{"compound": "bare diamond(100), with symmetric dimers (2×1)", "system": "C atom (in C2H6ClSi; bonded to 3 H and Si; one of 2 alike) of reacted SiMe3Cl (split into C2H6ClSi (on C) and CH3 (on C)), coverage 0.99 per nm²", "method": "r2SCAN ΔSCF on r2SCAN+rVV10 geometries", "remark": "not checked against measurements; other products may be lower", "C 1s BE shift referenced to C attached to 3 H and one Si in chlorotrimethylsilane vapor [eV]": -0.72, "initial-state component of the C 1s core-level shift (CLS) with respect to C bonded to 3 H and Si in the free SiMe3Cl molecule [eV]": 0.83, "final-state effect in the C 1s core-level binding energy shift with respect to C coordinated to 3 H and Si in gas-phase TMCS [eV]": -1.55}